Simulation summary

Calculations on the F-Ti pair (F_{O}–Ti_{Hf}) in HfO2 (#29) (charge -1, spin 1, on the O site with 3 Hf at a mean 2.10 Å, about C1 symmetry, nucleus: O with 3 Hf at 2.09 to 2.18 Å and 1 Ti at 2.23 Å, 2.23 Å from the atom with the most spin) with r2SCAN on HSE06 geometries (remark: the electron may be partly the host's own) yield an oxygen-17 quadrupole coupling constant (QCC) of -1.20 MHz and a N↑ − N↓ in the atom's Voronoi cell of 0.037 electrons.